Computed values

Compound  Space group  System  Functional  Result
Hf4SeS  P-6m2  -  PBEsol+SOC  density of states within about 0.2 eV of the Fermi energy 0.465 states/eV per atom
TiCu3  Pmmn  -1.5% uniaxial strain along [100]  DFT-r2SCAN  density of states within about 0.2 eV of the Fermi energy 0.612 states/eV per atom; energy relative to the unstrained structure 2.180 meV per atom; uniaxial stress σ (positive in tension) -3.778 GPa
Zr3AuGa5  P-62m  -  vdW-DF-cx  density of states within about 0.2 eV of the Fermi energy 0.820 states/eV per atom
cubic Al4LaY  F-43m, #216  -  WC  density of states within about 0.2 eV of the Fermi energy 0.704 states/eV per atom
A15 AuV3  Pm-3n, #223  -  WC  density of states within about 0.2 eV of the Fermi energy 1.787 states/eV per atom
L21 AlCo2Mn  -  -  r2SCAN+rVV10  density of states within about 0.2 eV of the Fermi energy 0.554 states/eV per atom; average Fermi velocity 1.893 10⁵ m/s; spin polarisation near the Fermi level 34.39 %; maximum local spin moment 2.894 μ_B
hexagonal IrRuNb  P63/mmc, #194  -  WC  density of states within about 0.2 eV of the Fermi energy 0.612 states/eV per atom
hexagonal RuPdGe  P63/mmc, #194  -  r2SCAN+D3(BJ)-ATM  density of states within about 0.2 eV of the Fermi energy 0.723 states/eV per atom
TaCr2Mn  F-43m  -  N12  density of states within about 0.2 eV of the Fermi energy 0.710 states/eV per atom; average Fermi velocity 2.206 10⁵ m/s
orthorhombic Au4CaBaSi4  Cmmm, #65  -  rMS-RPBEl  density of states within about 0.2 eV of the Fermi energy 0.348 states/eV per atom
SrNiAuCd  R3m  +4.5% biaxial strain in the (11-20) plane, other dimensions held  DFT (LDA)  density of states within about 0.2 eV of the Fermi energy 0.512 states/eV per atom; average Fermi velocity 5.211 10⁵ m/s; energy relative to the unstrained structure 33.12 meV per atom; mean biaxial stress (tension positive) 4.921 GPa
tetragonal W3Ti2V  P4/mmm, #123  -  vdW-DF3-opt2  density of states within about 0.2 eV of the Fermi energy 1.420 states/eV per atom